DFT results

HSE predicts that V4O9 (Pnma) has a calculated Eg of 0.00 eV.
r²SCAN gives Mg₆RuZn₁₂ (R3̄, rhombohedral) an intraband plasma frequency of 4.60 eV, a vF,rms of 6.85 ×10⁵ m/s, a ρ0 × λ of 17.2 ×10⁻¹⁶ Ω m², a min. plasma freq. of 4.06 eV, a max. plasma freq. of 4.85 eV and a ρλ product along the best axis of 15.7 ×10⁻¹⁶ Ω m².